{"compound": "silicon vacancy close to the interface between a SiO₂ overlayer and 4H-SiC(11̄00)", "system": "4H-SiC side of interface 1, 1.0 Å deep, C_3O_1 site", "method": "HISS", "remark": "one site in one model; one charge is only metastable; the defect moves or rebonds away from this site; includes a wider rearrangement of the stack; its rebonding leaves an atom further out short of a bond; not converged with the cell's size; the same calculation in HSE06 missed its lab check", "trap energy ET − EV for the -1/-2 transition, with EV of 4H-SiC [eV]": 4.21}